Simulation summary

r²SCAN+rVV10 gives the reaction [C2H2N3]* + Ru(EtCp)2 → EtCp* + [C2H2N3]Ru(EtCp) (Ru(EtCp)2 = bis(ethylcyclopentadienyl)ruthenium) at a full inhibitor layer of 1,2,4-triazole (bound by triazole + OH* → C2H2N3* + H2O; 3.4 per nm²), less one molecule per cell, on a-SiO2 (4.1 OH/nm²) (1.45 nm² cell) (remark: not checked against measurements; a higher saddle may lie on the way; from a constrained structure, not a true saddle; one patch of a glass that a learned potential made; the slab has a lower form) a TS energy relative to separated reactants of 2.70 eV and an E_TS − E_IS, with the adsorbed state as initial state (IS) of 3.60 eV. r²SCAN+rVV10 predicts that the reaction MoOCl4 → MoOCl3* + Cl* at a full inhibitor layer of aniline (bound by aniline → C6H6N* + ½ H2; 4.5 per nm²) on pristine (100) surface of TiN (1.78 nm² cell) (remark: not checked against measurements; an unconfirmed saddle; the top may be a constrained point on the way into the layer) has a TS energy relative to separated reactants of -0.55 eV and a shift of the transition-state energy by the inhibitor, inhibited less uninhibited surface, each at its best site of 4.91 eV.